Ag2BeGeSe4 (I-4) by PBEsol (remark: without LO-TO splitting) -> highest Γ-point phonon frequency 476 cm^-1
AgPdC4N4 (Cmcm) by r2SCAN+D3(BJ) (remark: without LO-TO splitting) -> highest Γ-point phonon frequency 2264 cm^-1
Tl2MgCaBrCl5 (P1) by PBEsol (remark: without LO-TO splitting) -> highest Γ-point phonon frequency 286 cm^-1
ordered Cd0.5Zn0.5SnO3 (R3), keeping the CoZnSn2O6 lattice by HSE06 (remark: without LO-TO splitting) -> highest Γ-point phonon frequency 695 cm^-1
PbCdCu2S2Se2 (C2), +2.4% shear, axes [010] and [100] by PET-MAD-S 1.6 (machine-learned potential) (remark: without LO-TO splitting) -> highest Γ-point phonon frequency 284 cm^-1
Al3CuP2Se2 (P-4m2) by PBEsol (remark: without LO-TO splitting) -> highest Γ-point phonon frequency 444 cm^-1
HfZr2Se3Te3 (P3m1), at 1.5 GPa by rVV10 (remark: without LO-TO splitting) -> highest Γ-point phonon frequency 234 cm^-1
Ru2HfP2 (I4/mmm) by MACE-MPA-0 (machine-learned potential) (remark: without LO-TO splitting) -> highest Γ-point phonon frequency 468 cm^-1